Calculated properties

gas-phase reaction AlCl3(PMe3) → AlCl3 + PMe3 | PBE0-D3(BJ) | Al-P bond length to the leaving ligand in the reactant: 2.398 Å | Σ(Wiberg-Mayer bond orders) to the leaving ligand: 0.61 | relaxed force constant of the bond that breaks: 122 N/m | net Bader charge on the leaving group in the reactant: 0.09 e | electronic bond dissociation energy without fragment relaxation: 225 kJ/mol
w-AlN:(Hf,C) with Hf substituting 2.08% of cations and C substituting 2.08% of anions, fully relaxed, single Al47HfCN47 SQS | hybrid DFT (HSE06) | longitudinal wave velocity along the c axis at constant electric displacement: 10.69 km/s
the reaction Al(CH3)3* → Al(CH3)2* + CH3* on Al-terminated RuAl(100) precovered with 2.8 CH3 per nm², 1.07 nm² cell | harmonic transition-state theory on rev-vdW-DF2 (remark: this method missed its lab check on clean surfaces' barriers; may be too fast, as any rise to the separated fragments isn't counted) | log10 of the forward rate coefficient in s⁻¹ at 200 °C: 3.1 | log10 of the forward rate coefficient in s⁻¹ at 300 °C: 4.9 | log10 of the forward rate coefficient in s⁻¹ at 400 °C: 6.2 | base-10 logarithm of the reaction probability per incident gas molecule at 300 °C, if not blocked by the layer: -0.8
OH-terminated amorphous SiO2 (4.1 OH nm⁻²), reaction CH3O3S* + H2O → MeSO3H + OH* at a full inhibitor layer of methanesulfonic acid (bound by MeSO3H + OH* → CH3SO3* + H2O; 3.4 per nm²), supercell area 1.45 nm², p_gas = 10 Pa | transition-state theory on r2SCAN+rVV10 (remark: this method missed its lab check on layers' densities and losses; one patch of a glass that a learned potential made; the slab has a lower form) | activation energy of the reaction from the adsorbed state, from the local Arrhenius slope at 250 °C: 0.81 eV | lg(A/s⁻¹) for the forward reaction of the adsorbed reactant, T = 250 °C: 10.6 | log10(k/s⁻¹) from the adsorbed state at 250 °C: 2.8 | log10(k_−1/s⁻¹) for the reverse step at 250 °C: 6.4 | Arrhenius activation energy for product desorption into the gas phase at 250 °C: 0.69 eV | log10(A_des / s⁻¹) for the gaseous product at 250 °C: 17.7
pristine am-InGaZnO4 surface, surface Ga atom (bonded to 4 O, and to C of the adsorbate; 0.9 Å below the adsorbate-free surface's top heavy atom) beside intact adsorbed MgCp2, adsorbed at an areal density of 0.86/nm² | HSE06 ΔSCF on r2SCAN+rVV10 geometries (remark: its lab check passed, but had no case like this; one small patch, and a learned potential made the glass; partly dissociated, with a bond stretched by over 18%; its calibration, in a metal, may not carry over; at best metastable, as a reacted form is lower) | Ga 2p3/2 core-level binding energy (CLBE, from the surface's pre-adsorption vacuum level, aligned to one measured peak): 1122.96 eV
a regular O atom near the interface of amorphous HfO2 on amorphous InGaZnO4, 0.1 Å into the amorphous InGaZnO4 from interface 2, total charge +1, reaction: O-H → H on another O, sought towards the channel's middle | HSE06 + transition-state theory with a kT/h prefactor (remark: one path at one site in one model; not checked against measurements) | log10(kf/s⁻¹) with zero-point energy correction at 125 °C: 1.5 | log10(kf/s⁻¹) with zero-point energy correction at 400 °C: 6.4 | base-10 logarithm of the reverse rate constant (s⁻¹) including zero-point energy at 125 °C: 1.0 | base-10 logarithm of the reverse rate constant (s⁻¹) including zero-point energy at 400 °C: 6.1
a shorted capacitor of polar (Pca21) Hf0.5Zr0.5O2 (001) between W(110) electrodes, 8 cation planes thick, ordered alloy, at -2% biaxial strain, bcc W strained to fit the film, abrupt single-domain model, polarization counted from cubic fluorite | r2SCAN+rVV10 (remark: not checked against measurements) | out-of-plane electric field E_film (negative if opposed to the polarization P): 1.3 MV/cm
gaseous InHCl, name: chlorohydridoindium | ωB97M-V without VV10//ωB97X-D3(BJ) | molecular dipole moment: 2.81 D
Al adatom on CuAl(11-1) (C2/m phase, Al-terminated), lowest-energy p(1×1) displacement pattern found for the top atoms, Miller indices for β = 125° | r2SCAN + transition-state theory with r2SCAN vibrations (remark: this method missed its lab check on pure metals' adatoms; a lower path may exist; another, rearranged cut of this plane is lower; this form of the face wouldn't be stable in equilibrium) | log10 of the defect diffusivity perpendicular to [1-10] in cm²/s at 300 °C: -9.4
baddeleyite-type hafnium oxide, lithium replacing hafnium (Li_{Hf}), charge state -3, free-carrier scattering neglected, defect concentration 1 × 10²⁰ cm⁻³, directionally averaged | PBEsol (partly with r2SCAN force constants) + T-matrix and Boltzmann transport (remark: the same calculation in r2SCAN missed its lab check on dopants that give free carriers; the defect's scattering is probably a little low; the host's anharmonic force constants fit less well than usual; rough, as an atom is too loosely held to be harmonic) | 300 K lattice thermal conductivity with phonon MFPs boundary-limited to 20 nm: 4.25 W/(m·K) | 300 K lattice thermal conductivity with phonon MFPs boundary-limited to 100 nm: 6.05 W/(m·K) | 300 K lattice thermal conductivity with phonon MFPs boundary-limited to 1000 nm: 8.16 W/(m·K)
gaseous TiF2Cl2, name: dichlorodifluorotitanium | ωB97X-D3(BJ) | Ti–F distance (center to ligand): 1.735 Å | Ti–Cl distance (center to ligand): 2.168 Å | bond angle ∠(Cl–Ti–Cl): 110 degrees | minimum Cl-Ti-F angle: 109 degrees | ∠(Cl–Ti–F)_max: 110 degrees | bond angle ∠(F–Ti–F): 109 degrees
polar Pca2₁ ZrO2 containing Y on 6.25% of cation sites together with compensating O-site vacancies on 1.56% of O sites, ε = -1% (biaxial), (001) film, Zr30Y2O63 SQS supercell, uniform P reversal along the tetragonal-mediated path | r2SCAN+rVV10 | volume per cation at the transition state: 33.79 Å^3 | theoretical electronic band gap (at the transition state): 4.08 eV